- hydrogenated amorphous silicon carbide (SiC:H) with 42% H (modelled as Si40C44H60), reaction Si-H + HF → Si-F + H2 of one molecule with one Si-H bond, at one 1.5 Å bond picked for a low product, with the attacked Si bonded to 1 H and 3 C, and the leaving H to 1 Si, in the product: r2SCAN+rVV10 (remark: the glass is a bond-switching model) Si–F distance (attacked atom to the molecule's F) 1.64 Å
- hydrogenated amorphous Si network (H$_{12}$Si$_{108}$) in which 10% of the atoms are H, reaction Si-H + HF → Si-F + H2 of one molecule with one Si-H bond, at one 1.49 Å bond picked as typical, with the attacked Si bonded to 2 H and 2 Si, and the leaving H to 1 Si, in the product: r2SCAN+rVV10 (remark: a learned potential made the glass) Si–F distance (attacked atom to the molecule's F) 1.63 Å
- non-crystalline SiO$_2$ with 1 mol of OH per 6 mol of Si (simulation cell Si$_{36}$O$_{75}$H$_6$), reaction Si-OH + HF → Si-F + H2O of one molecule with one Si-OH bond, at one 1.61 Å bond picked as typical, with the attacked Si bonded to 4 O, and the leaving O to 1 H and 1 Si at an angle of 119° to the bond, in the product: r2SCAN+rVV10 (remark: the glass is a bond-switching model) Si–F distance (attacked atom to the molecule's F) 1.58 Å
- amorphous carbon-doped silicon oxide (SiCOH) with a methyl/Si molar ratio of one third (represented by Si$_{30}$C$_{10}$O$_{55}$H$_{30}$), reaction Si-CH3 + HF → Si-F + CH4 of one molecule with one Si-CH3 bond, after the molecule has cleaved one typical 1.83 Å bond between the attacked Si center with 3 O and 1 C ligands and a leaving C connected to 3 H and 1 Si at 110, 110 and 112 degrees to that bond: r2SCAN+rVV10 (remark: the glass is a bond-switching model) Si–F distance (attacked atom to the molecule's F) 1.58 Å